{"compound": "cleavage of the B–O bond in the borosilicate glass model cluster B(OH)₂–OSi(OH)₃ by aqueous HF in the presence of H₃O⁺", "system": "associative mechanism, not the lowest pathway located, 3 additional explicit waters, preformed etchant complex at 1 mol/L", "method": "PBE0-D3(BJ)/SMD//B3LYP-D4", "remark": "this method missed its lab check", "Gibbs energy of activation at 25 °C taken as the largest increase from the reactants or any preceding minimum [kJ mol⁻¹]": 45.9}
{"compound": "Si-Si bond cleavage in Si(SiH₃)F₂-SiH₃ (a cluster model of silicon) by HF₂⁻ in aqueous solution", "system": "3 added explicit waters, c(etchant) = 1 mol/L, associative path instead of the lowest path located", "method": "DLPNO-CCSD(T)/CBS//B3LYP-D4 plus ωB97M-V/SMD solvation", "remark": "this method missed its lab check; the vibrations don't confirm a saddle", "Gibbs energy of activation at 25 °C taken as the largest increase from the reactants or any preceding minimum [kJ mol⁻¹]": 70.3}
{"compound": "B-O bond breaking by OH⁻(aq) in B₂O₃ modeled as a B(OH)₂-OB(OH)₂ cluster", "system": "1 M etchant, 3 more waters treated explicitly, associative channel", "method": "r2SCAN-D4/SMD//B3LYP-D4", "remark": "this method missed its lab check", "Gibbs energy of activation at 25 °C taken as the largest increase from the reactants or any preceding minimum [kJ mol⁻¹]": 39.1, "per-bond log10 TST rate (rate in s⁻¹) for 1 M etchant at T = 25 °C": 5.9}
{"compound": "the aqueous cleavage of the Al-O bond of Al(OH)F(H2O)-OAl(OH)2(H2O) (a cluster model of Al2O3) by H3PO4", "system": "3 further explicit waters, etchant at 1 mol/L, a path on which the metal first binds the new group", "method": "ωB97M-V/SMD//B3LYP-D4", "remark": "this method missed its lab check; the metal has fewer neighbors than in many solids, so may react far more easily than its film; the metal may hold too few waters; ωB97M-V's barriers on metals are below measured ones; forms with a further bridge, which can be much lower, were left out", "Gibbs energy of activation at 25 °C taken as the largest increase from the reactants or any preceding minimum [kJ mol⁻¹]": 46.1, "per-bond log10 TST rate (rate in s⁻¹) for 1 M etchant at T = 25 °C": 4.7}
{"compound": "the aqueous cleavage of the Si-C bond of Si(OH)3-CH2OH (a cluster model of a low-k film, as made or after a plasma) by HF", "system": "3 further explicit waters, etchant at 1 mol/L, an alternative to the lowest path found, associative path", "method": "ωB97M-V/C-PCM//B3LYP-D4", "remark": "this method missed its lab check", "Gibbs energy of activation at 25 °C taken as the largest increase from the reactants or any preceding minimum [kJ mol⁻¹]": 159.1}
{"compound": "aqueous-phase hydrolysis of the Ga-O linkage by H₃O⁺ in the Ga(OH)F(H₂O)-OGa(OH)₂(H₂O) cluster representing Ga₂O₃", "system": "3 more waters included explicitly, 1 mol dm⁻³ etchant, proceeds by hydrolysis", "method": "ωB97M-V/SMD//B3LYP-D4", "remark": "this method missed its lab check; the metal has fewer neighbors than in many solids, so may react far more easily than its film; the metal may hold too few waters; ωB97M-V's barriers on metals are below measured ones; forms with a further bridge, which can be much lower, were left out", "Gibbs energy of activation at 25 °C taken as the largest increase from the reactants or any preceding minimum [kJ mol⁻¹]": 36.4, "per-bond log10 TST rate (rate in s⁻¹) for 1 M etchant at T = 25 °C": 6.4}
{"compound": "Si-Si bond cleavage in SiH₂(SiH₃)-SiH₃ (a cluster model of silicon) by HF in aqueous solution", "system": "3 additional explicit water molecules, 1 M etchant, direct pathway without adduct formation", "method": "LC-ωPBE-D3(BJ)/SMD//B3LYP-D4", "remark": "this method missed its lab check", "Gibbs energy of activation at 25 °C taken as the largest increase from the reactants or any preceding minimum [kJ mol⁻¹]": 116.0, "per-bond log10 TST rate (rate in s⁻¹) for 1 M etchant at T = 25 °C": -7.5}
{"compound": "oxidation of the Si–Ge bond in the SiGe cluster model Si(SiH₃)₂(OH)-GeH₃ by H₂O₂ in aqueous solution", "system": "with 3 extra water molecules treated explicitly, 1 mol L⁻¹ etchant, oxidation via a multistep mechanism", "method": "LC-ωPBE-D3(BJ)/SMD//B3LYP-D4", "remark": "this method missed its lab check; ωB97M-V's barriers for Ge and SiGe are far above those from measured etch rates", "Gibbs energy of activation at 25 °C taken as the largest increase from the reactants or any preceding minimum [kJ mol⁻¹]": 109.9, "per-bond log10 TST rate (rate in s⁻¹) for 1 M etchant at T = 25 °C": -6.5}